Simulation summary

Compound, Space group, System, Theory, Result
Zn8Se3Te5, Cm, -, PBEsol, lattice constant a 28.34 Å; b-axis length 4.172 Å; c-axis length 7.219 Å
NiSiSe, "Pca21, #29", -, PET-OMat-S (machine-learned potential), "arithmetic mean of the Voigt and Reuss shear moduli 68.84 GPa; Young's modulus E in the Hill approximation 171.7 GPa; Poisson's ratio νH in the Hill approximation 0.247; longitudinal wave speed cL in a polycrystal 5.886 km s⁻¹; speed of sound (shear waves, polycrystal) 3.410 km s⁻¹; elastic Debye temperature θD 452.0 K"
Cu2SiSe3, "Imm2, #44", "neutral point defect Ar_i, periodic cell with 30 atoms", PBEsol, density of states within about 0.4 eV of the Fermi energy 0.138 states/eV per atom
Al6N4PSb, "Cm, #8", "neutral point defect v_N (site 3 of 4), periodic cell with 24 atoms", HSE06, density of states within about 0.4 eV of the Fermi energy 0.094 states/eV per atom